Simulation summary

r2SCAN predicts that aluminum molybdenum nitride (AlMo4N5) (P21212, no. 18) has a volume of 10.7 Å³ per atom. r2SCAN gives Al6C3N2 (R-3m) a net moment of 0.00 μB per atom. r2SCAN gives the (20-21) surface plane of CrRu3 intermetallic (P63/mmc, no. 194) a work function of 4.69 eV. r2SCAN+rVV10 gives Be4P2S (P42/nmc, no. 137) a volume of 13.5 Å³ per atom. r2SCAN gives Pd3InSi4 (P21/m) an energy of formation of -0.28 eV per atom. r2SCAN+U predicts that GeO4Zn2 (I-42d, no. 122) has a net moment of 0.00 μB per atom. r2SCAN+rVV10 gives tin molybdenum nitride (SnMoN2) (Aem2, no. 39) a volume of 14.3 Å³ per atom. r2SCAN predicts that wurtzite MgSe has a net moment of 0.00 μB per atom. r2SCAN predicts that aluminum phosphide (Al9P) (Cmc21, no. 36) (non-spin-polarized) has a volume of 17.2 Å³ per atom. r2SCAN+U predicts that CoFeO5P (Pnma, no. 62) has a shear modulus of 55 GPa and a Young's modulus of 147 GPa. r2SCAN predicts that PbBeF6 (P-1) has an energy of formation of -2.58 eV per atom. r2SCAN predicts that sodium silver selenide (NaAgSe) (P4/nmm, no. 129) has a shear modulus of 19 GPa and a Young's modulus of 49 GPa. r2SCAN gives aluminum tungsten oxide (Al2WO6) (P42/mnm, no. 136) a bulk modulus of 241 GPa. G₀W₀@r2SCAN predicts that tetragonal O3W (P4/ncc, no. 130) (start: r²SCAN) has a least direct gap by G0W0 from r2SCAN of 2.49 eV and an excess of the least direct gap over the band gap by G0W0 from r2SCAN of 0.04 eV. When O3W (P21/c) is measured, the smallest direct gap is 3.5 eV (direct optical gap, photoelectrochemical). r2SCAN+U gives nickel iron oxide (Ni2Fe2O5) (C2/m, no. 12) an energy of formation of -1.46 eV per atom. r2SCAN gives CdF4K4S (I4/mmm, no. 139) a volume of 19.4 Å³ per atom. r2SCAN gives cobalt titanium selenide (CoTi2Se4) (C2/m, no. 12) a volume of 19.0 Å³ per atom. r2SCAN predicts that barium zinc tin selenide (BaZnSnSe4) (Cc, no. 9) has a density of 4.88 g/cm³, an energy above competing phases of 7 meV/atom and a cohesive energy of 3.54 eV/atom. In the lab, BaZnSnSe4 (orthorhombic) shows a density of 5.081 g/cm³ (calculated from X-ray cell). r2SCAN gives scandium rhenium osmium boride (Sc2ReOs5B2) (P4/mbm, no. 127) an energy of formation of -0.44 eV per atom. r2SCAN gives the (111) surface of Ti12Mn12C5 (F-43m) a surface energy of 2.03 J/m². r2SCAN+rVV10 gives N2O7Si (P-1, no. 2) a volume of 12.6 Å³ per atom. r2SCAN predicts that vanadium cobalt carbide (V4CoC4) (I4/mmm, no. 139) has an energy of formation of -0.47 eV per atom. r2SCAN+U+rVV10 gives BrCl2Fe(111) surface (C2/c, no. 15) a surface energy of 0.14 J/m². r2SCAN predicts that B2Co5Si(105) surface (I4/mcm, no. 140) has a surface energy of 2.56 J/m².